Compound  Space group  System  Functional  Remark  Result  expt.
Ge4 Mo3 Si2  #12  In incorporated on the Ge sublattice (next to 3 Ge, 5 Mo and 2 Si), substituted fraction x = 1/12  PBEsol  -  substitution energy 1.3 eV  -
Ag6 Au5 Ga1  -  (001) thin film, approximately 12 Å in thickness, {110}-oriented with respect to the parent tetragonal axes  HSEsol  doubtful  density of states within about 0.2 eV of the Fermi level 0.283 states/eV per atom  -
ordered MoS0.5Te1.5  #156  neutral missing Te atom (site 4 of 6), pure-element reservoirs, 36-atom supercell  r²SCAN+rVV10  -  formation energy 2.5 eV  -
Ag4 C4 N4 S3 Te1  #6  -  PET-MAD-S 1.6 (machine-learned potential)  -  formation energy 0.2 eV per atom  -
Ba1 Ge2 Ni1 Ru1  #119  Fe incorporated on the Ru sublattice, substituted fraction x = 1/5  PBEsol  -  substitution energy 0.5 eV  -
Hf3 O12 Pb4 Ti1  #6  -  HSE06  -  lattice constant a 4.181 Å; lattice constant b 11.53 Å; lattice constant c 5.797 Å; β of the conventional cell 91.02 °  -
C3 Mo1 N1 Ti3  #160  -  PET-OMat-S (machine-learned potential)  -  elastic constant C44 187.4 GPa; Poisson's ratio (Hill average) 0.232; longitudinal speed of sound in a polycrystal 9.194 km/s; transverse speed of sound in a polycrystal 5.428 km/s; elastic Debye temperature 828.6 K  -
Mn3 Rh1 Ti4  #47  -  r²SCAN+rVV10  doubtful  density of states within about 0.4 eV of the Fermi level 0.668 states/eV per atom; spin polarisation near the Fermi level -64.74 %; largest spin moment on one atom 1.465 μB  -
Ag4 Ga1 Mg4 Zn7  #12  short dopant–dopant distance  HISS  doubtful: it includes the strain energy of another functional's geometry  interaction energy of the pair (negative for attraction) 0.044 eV  -
Cu2 Ir1 Ni1 Ru2  #12  -  PBEsol  -  volume 13 Å³ per atom  -
F2 O6 P2 Ti1  #164  -  SevenNet-l3i5+D3(BJ) (machine-learned potential)  -  volume 13 Å³ per atom  -
L12 titanium trialuminide  #221  Pd incorporated on the Ti sublattice, substituted fraction x = 1/8  r²SCAN+rVV10  -  substitution energy 0.5 eV  -
A15 Nb3Si  -  Mn incorporated on the Nb sublattice, substituted fraction x = 1/24  PBEsol  -  substitution energy 0.1 eV  -
Ga2 Ir2 La1  #129  (100) surface, film thickness 4.3 Å  PBEsol  -  surface energy 1.4 J/m²  -
B5 Fe12 Si1  #71  -  r²SCAN+rVV10  doubtful: the cell's symmetry or starting geometry may have kept it from a lower structure  density of states within about 0.4 eV of the Fermi level 0.577 states/eV per atom; spin polarisation near the Fermi level -38.22 %; largest spin moment on one atom 2.687 μB  -
Hf2Ru6C  Fm-3m  (111) surface, 9.1 Å film  HSE06  doubtful: it includes the strain energy of another functional's geometry  surface energy 2.8 J/m²  -
Pd3 Si1 Sr1  #12  Pt incorporated on the Pd sublattice (12-fold site), substituted fraction x = 1/18  HSE03  -  density of states within about 0.4 eV of the Fermi level 0.326 states/eV per atom  -
C1 Hf2 Se1  #160  (11-20) surface, film thickness 6.8 Å  HSE06  -  calculated band gap 0.0 eV  -
Pt2 Sn3  #167  (10-11) surface, film thickness 8.3 Å  r2SCAN  doubtful  density of states within about 0.2 eV of the Fermi level 0.472 states/eV per atom  -
Sr6SeTe5  C2/m  -  TASK  -  calculated band gap 3.2 eV  -
Ba2BiI  R-3m  (11-20) surface, 12.6 Å film  WC  -  electron affinity 2.6 eV  -
Ca2SbAt  R-3m  neutral At vacancy, 28-atom cell, from the pure elements  HSE06  doubtful: it includes the strain energy of another functional's geometry  formation energy 3.9 eV  -
Li1 Na2 P1 Se4  #82  (100) surface, film thickness 10.7 Å  PBEsol+D3(BJ)  doubtful: it includes the strain energy of another functional's geometry  surface energy 0.4 J/m²  -
Br6 Cs2 Mn1  -  (111) thin film, around 12 Å in thickness, indices relative to the ordered structure's axes, outermost Cs exchanged for K  PBEsol  -  largest spin moment on one atom 2.955 μB  -
Zr4NiZn3  P4/mmm  Cd substituting for Zn (site 2 of 2), 1 in 12  r2SCAN  -  substitution energy 0.7 eV  -
B-tantalum pentoxide  #15  (001) surface, film thickness 13.4 Å  SG4  -  calculated band gap 2.7 eV  bulk Ta2O5 (phase not stated): band gap = 4.0 eV
powellite (calcium molybdate)  -  (001) surface, film thickness 11.3 Å  LAK  -  ionization potential 7.8 eV  -
B1 Br2 O3 Rb1 Zn2  #155  neutral missing Br atom, supercell of 36 atoms  HSE06  -  mean outward shift of the defect site's first shell of neighbours -0.216 Å; largest shift of a host atom 0.216 Å  -
Co6 Hf1 Zn5  #65  (010) surface, film thickness 12.2 Å  r2SCAN  doubtful: the cells may be in different spin or electronic states, so their differences needn't come from the stated change  density of states within about 0.2 eV of the Fermi level 0.872 states/eV per atom  -
Ca1 Ni4 Si6  #121  (001) surface, film thickness 4.2 Å  r2SCAN  -  mean distance to the nearest neighbour 2.357 Å; distance between the film's outermost nuclei 3.461 Å; shortest distance between two atoms 2.306 Å  -
Hf2 Si1 Zn1  #11  (110) surface, film thickness 8.9 Å  r²SCAN+SOC  doubtful: it includes the strain energy of another functional's geometry  surface energy 2.5 J/m²  -
fluorite-type PtSn2  -  W incorporated on the Sn sublattice, substituted fraction x = 1/16  MS2  doubtful: it includes the strain energy of another functional's geometry  substitution energy 2.6 eV  -